Calculations on a defect pair of Be incorporated on the Ga sublattice and As incorporated on the N sublattice (BeGa–AsN) in wurtzite GaN (most favourable atomic arrangement for each defect charge) with DD-r2SCAN (remark: not checked against measurements) yield a charge-state -1 relaxation volume, Fermi level pinned to the valence band edge of 9.8 Å^3, a defect relaxation volume in charge state -1 at E$_{F}$ = E$_{CBM}$ of 3.8 Å^3, a strain derivative of the defect formation energy, dE_f/dε, for biaxial tension in the (001) plane, q = -1, E$_{F}$ at the VBM of -166 meV/%, a rate of change of the formation energy with uniaxial-stress tensile strain along [100], q = -1, Fermi energy at the valence band edge, lowest value over orientations of -68 meV/% and a maximum strain derivative of the defect formation energy over orientations, uniaxial tension along [100], charge state -1, Fermi level at the VBM of -32 meV/%.
Calculations on a Zn atom (bonded to 5 O; 3.71 Å from the defect) at interstitial H (charge +1; as a hydroxyl; nearest metals Zn at 2.4 Å, Zn at 2.5 Å, Zn at 2.5 Å, In at 2.6 Å and In at 2.7 Å) in amorphous In-Ga-Zn oxide (In:Ga:Zn = 5:1:3) with LAK on r2SCAN geometries (remark: such values missed their lab check; a learned potential made the glass; the structure isn't a minimum in HSE06; includes a lasting rearrangement of the glass) yield a C_Q (e²qQ/h) of ⁶⁷Zn of 17.7 MHz.
Calculations on Mo on Zn's site in wurtzite ZnO (P63mc) (charge +2, 2 unpaired electrons, no free-carrier scattering, 1e20 defects/cm³, averaged over directions) with r2SCAN + T-matrix and Boltzmann transport (remark: this method missed its lab check on dopants that give free carriers; leaves out scattering by the defect's spin or reorientation; rough, as an atom is too loosely held to be harmonic; its structure depends on the supercell's size) yield a lattice thermal conductivity at 300 K with defect scattering from the mass difference only of 44.9 W m-1 K-1.
With transition-state theory on r2SCAN+rVV10, we obtain for the etch step (*Ge)(*GeH)GeBr2 → the surface without it + GeBr2(g) (GeBr2 leaving; once the site has reacted with 1 HBr) on Ge(110), with one H on each top Ge atom (1.36 nm² cell) (remark: this method missed its lab check on barriers) a log (base 10) of the elementary rate constant for barrier crossing, in 1/s, at a temperature of 25 °C of -1.9, a log (base 10) of the elementary rate constant for barrier crossing, in 1/s, at a temperature of 250 °C of 5.0 and a log (base 10) of the elementary rate constant for barrier crossing, in 1/s, at a temperature of 600 °C of 8.7.
Calculations on the gas-phase reaction Zr(OtBu)4 + H2O → Zr(OH)(OtBu)3 + tBuOH with transition-state theory on PBE0-D3(BJ) (remark: not checked against measurements; the saddle lies below the separated products; the reactants first form a complex; the barrier from the reactants' complex may be much higher) yield a common logarithm of the pseudo-unimolecular rate constant in s⁻¹ at 200 °C with the co-reactant at 100 Pa of 1.2, a common logarithm of the pseudo-unimolecular rate constant in s⁻¹ at 300 °C with the co-reactant at 100 Pa of 1.0 and a common logarithm of the pseudo-unimolecular rate constant in s⁻¹ at 400 °C with the co-reactant at 100 Pa of 0.9.
With ωB97M-V/SMD//B3LYP-D4, we obtain for aqueous HF + H$_{3}$O⁺ attack breaking the Si-O bond of Si(CH$_{2}$CH$_{2}$CF$_{3}$)(OH)$_{2}$-OSiH$_{3}$ (cluster model of a low-k dielectric film or a silane monolayer) (1 M pre-complexed etchant, +3 explicit H2O, associative route, alternative to the lowest route found) (remark: this method missed its lab check) a maximum Gibbs energy rise from the reactants or any minimum to a later transition state at 25 °C of 71.3 kJ/mol.
Calculations on a C atom (in C2H5Zn; bonded to 2 H, C and Zn) of reacted ZnEt2 (split into C2H5Zn (on Ta) and C2H5 (on Ta)) on bare Ta(110) (coverage 0.81 per nm²) with RPBE ΔSCF on r2SCAN+rVV10 geometries (remark: its lab check passed, but had no case like this; other products may be lower; a charge-transfer final state, so the main line may lie higher) yield a BE(C 1s) relative to the Fermi edge with single-line experimental calibration of 283.21 eV.
Calculations on Li migration by the interstitial mechanism in Ta4N5 (I4/m) with DFT-r2SCAN yield a net Bader charge of the Li atom in the transition state of 0.86 e, a Li magnetic moment at the saddle point of 0 Bohr magnetons, a V$_{rel}$ (saddle point) of 11.2 Å^3 and a minimum Li-N distance at the transition state of 1.90 angstrom.
Calculations on a gain peak (mostly the C-O stretch of CO bonded to Mo; the 3rd highest in wavenumber of 3 such) in the infrared difference spectrum (after less before, reacting groups only, field normal to the surface, 20 cm-1 line width) of the step Mo(CO)6 → Mo(CO)5* + CO* on clean (111) surface of copper (0.9 nm² surface cell) with r2SCAN+rVV10 (remark: such values missed their lab check in r2SCAN+rVV10; the product may have lower forms) yield a wave number (harmonic) of 1998 1/cm.
Calculations on the reaction In* + 3 F* + 2 NMe3(g) → In vacancy + InF3(NMe3)2(g) at a top In atom (originally bonded to 6 F) on InF$_{3}$(01$\bar{1}$2) facet (1.17 nm² supercell) with rev-vdW-DF2//r2SCAN+rVV10 (remark: not checked against measurements) yield an overall reaction energy per removed atom of 1.47 eV.
With rev-vdW-DF2//r2SCAN+rVV10, we obtain for the reaction AlCl3(g) + NH2* → NH(AlCl2)* + HCl(g) (exchange with a surface group; the two bonds swap partners) at a surface Al atom on otherwise H-covered AlN(0001) (H on three top atoms in four, a neighbouring Al bears H, 1.00 nm² cell) (remark: not checked against measurements; a higher saddle may lie on the way; a lower path may exist; no saddle was found; the surface rearranged as it relaxed) an energy barrier measured from the start of the path of 2.99 eV.
Calculations on an I atom (bonded to Hf) of intact adsorbed HfI4 on clean m-ZrO$_{2}$($\bar{1}$11) (adsorbed at an areal density of 0.75/nm²) with HSE06 ΔSCF on r2SCAN+rVV10 geometries (remark: its lab check passed, but had no case like this) yield an I 3d5/2 binding energy (referenced to the vacuum level of the adsorbate-free surface, calibrated to one measured line) of 623.94 eV.
Calculations on a C atom (in C4H10AlO; bonded to 3 H and C; one of 2 alike) of the adsorbed product of the step AlMe2(OiPr) → AlMe(OiPr)* + Me* on clean (111) surface of iridium (adsorbed at an areal density of 0.98/nm²) with r2SCAN+rVV10 (remark: the product may have lower forms) yield a distance from C to its nearest bonded H neighbour of 1.09 angstrom, a maximum bond distance r$_{max}$(C–H) of 1.10 angstrom, a C–C bond length of 1.51 angstrom and a perpendicular height above the outermost heavy atom of the adsorbate-free substrate of 3.6 angstrom.
With DFT-HSE06, we obtain for Si-site V near the boundary between SiO$_{2}$ and polar-face 4H-SiC (in 4H-SiC, 1.3 Å from C-face SiO$_{2}$/4H-SiC(000$\bar{1}$) interface 2, site coordinated by 4 C) (remark: one site in one model) a total spin magnetization in charge state +1 of 0.00 Bohr magnetons, a shortest bond distance from the V atom, to a neighbouring C, charge state +1 of 1.903 angstrom and an IAO partial charge on V (charge state +1) of 1.22 e.
With harmonic transition-state theory on RPBE//rev-vdW-DF2, we obtain for the reaction Al(N(CH3)2)(C2H5)2* → Al(N(CH3)2)(C2H5)* + C2H5* on Al-terminated D023-ZrAl3(110) a log10 k$_{fwd}$ (s⁻¹) at 200 °C of 12.8, a log10 k$_{fwd}$ (s⁻¹) at 300 °C of 13.0, a log10 k$_{fwd}$ (s⁻¹) at 400 °C of 13.1, a base-10 logarithm of the per-site reverse rate constant in s⁻¹ at 300 °C and unit coverages of 7.9 and a log10 of the reactive sticking probability at 300 °C of -1.8.
Calculations on the recoil ejection of HfF from the surface of HfO$_{2}$($\bar{1}$11) (monoclinic), bare slab with 3.1 HF per nm² added (single trajectory, 25.49 eV kick to the whole HfF group along the outward normal (5 Hf-O surface bonds, Hf 2.23 Å below the topmost atom), 1.31 nm² cell at 0 K, fragment taken as the kicked atoms with the ligands they carried, less any lost on the way) with r2SCAN molecular dynamics yield a force pulling the departing fragment back at t = 10.3 fs of 5.11 eV/Å, a force pulling the departing fragment back at t = 22.3 fs of 6.58 eV/Å, a force pulling the departing fragment back at t = 32.8 fs of 7.42 eV/Å, a force pulling the departing fragment back at t = 46.3 fs of 7.91 eV/Å, a force pulling the departing fragment back at t = 61.3 fs of 6.47 eV/Å and a force pulling the departing fragment back at t = 77.8 fs of 3.60 eV/Å.
With r2SCAN+rVV10, we obtain for the polar Pca2₁ phase of HfO$_{2}$ with 12.5 cat.% Ce ((001) epitaxial film, biaxial strain of 0%, alloy modelled by one Hf$_{28}$Ce$_{4}$O$_{64}$ SQS, spatially uniform switching by oxygen transit through the metal planes, via Pbcm) (remark: not checked against measurements) a polarization switching barrier of 164.0 meV per formula unit, an E$_{reversed}$ − E$_{initial}$ (dopants fixed in place) of -0.3 meV per formula unit and a c-axis spontaneous polarization, half the polarization change on switching of 71.4 μC/cm2.
Calculations on polar orthorhombic (Pca21) ZrO2 with Ba on 6.25% of the cation sites and Nb on 12.5% of the cation sites (stress-free, one quasi-random Zr26Nb4Ba2O64 cell) with DFT-PBEsol (remark: not checked against measurements) yield an orientationally averaged ε$_{∞}$ of 5.72.
With r2SCAN on HSE06 geometries, we obtain for N on O's site next to a vacancy of In in InGaZnO4 (P2/m) (Ga and Zn ordered in rows, charge -1, spin 1/2, on the In site with 6 O at a mean 2.19 Å and the O site with 1 Ga and 3 In at a mean 2.15 Å, about C1 symmetry, nucleus: In with 5 O at 2.03 to 2.18 Å, 3.34 Å from the atom with the most spin) (remark: this charge is never the stable one) a C$_{Q}$(¹¹⁵In) of 351 MHz and a Voronoi spin population of the atom of 0.004 electrons.
Calculations on an O atom (bonded to 4 In; 2.75 Å from the defect) at an O vacancy holding two H (charge +2; as one H on metal and a hydroxyl; the missing O was bonded to 2 In, 1 Ga and 1 Zn; nearest metals Zn at 2.0 Å, In at 2.2 Å, In at 2.3 Å, Ga at 2.5 Å and In at 3.4 Å) in amorphous In-Ga-Zn-O (In:Ga:Zn = 1:2:1) with DFT-r2SCAN (remark: not checked against measurements; a learned potential made the glass; without the cell's charged background, about 0.2 eV higher per unit of positive charge; with the core hole its sign may differ) yield an initial-state chemical shift of the O 1s binding energy from its mean in the defect-free film of 0.98 eV and an initial-state contribution to the O 1s binding energy shift, referenced to the same atom with no defect present of 0.97 eV.
With optB86b-vdW, we obtain for HfSSe(Se-Hf-S)/HfSe$_{2}$, halfway between AbC AcB and AbC BaC, HfSSe on top and its atoms listed from the bottom (bottom-up stacking notation, uppercase anions, strained into a commensurate 1×1 cell) (remark: not checked against measurements; sensitive to the choice of valence shells) a total energy relative to the AbC AcB stacking of 14.24 meV per unit cell and a spacing of the atomic planes bounding the van der Waals gap of 3.206 angstrom.
Calculations on the reaction Pt(PF3)2* → Pt(PF3)* + PF3* on Si-terminated PtSi(011) (axes b < a < c) precovered with 10.1 Si per nm² (1.58 nm² cell) with harmonic transition-state theory on optB88-vdW//rev-vdW-DF2 (remark: the same calculation in rev-vdW-DF2 missed its lab check on clean surfaces' barriers) yield a log10 k$_{fwd}$ (s⁻¹) at 200 °C of 9.1, a log10 k$_{fwd}$ (s⁻¹) at 300 °C of 9.9, a log10 k$_{fwd}$ (s⁻¹) at 400 °C of 10.4 and a base-10 logarithm of the per-site reverse rate constant in s⁻¹ at 300 °C and unit coverages of 9.8.
With optB88-vdW//rev-vdW-DF2, we obtain for RhCl(CO)2 adsorbed on Si-terminated MnP-type RhSi(011) (axes b < a < c) precovered with 20.2 Rh per nm² (1.58 nm² cell) (remark: the same calculation in rev-vdW-DF2 missed its lab check on clean surfaces; the surface itself rearranges; an adsorbed state may be short-lived; it may split as it lands) an adsorption energy, with more negative values meaning stronger binding of -4.86 eV.
With DFT-r2SCAN, we obtain for a defect pair of Ti incorporated on the Ga sublattice and Si incorporated on the Ga sublattice (TiGa–SiGa) in monoclinic Ga$_{2}$O$_{3}$ (charge +1, at a 4-fold site of Ga and a 6-fold site of Ga, Cs symmetry, atom: the defect's Si, with 4 O as neighbours) an on-site force constant along the stiffest axis (all other atoms fixed) of 44.3 eV/Å², an on-site force constant along the intermediate principal axis (all other atoms fixed) of 41.9 eV/Å² and a lowest eigenvalue of the single-atom Hessian (all other atoms frozen) of 37.5 eV/Å².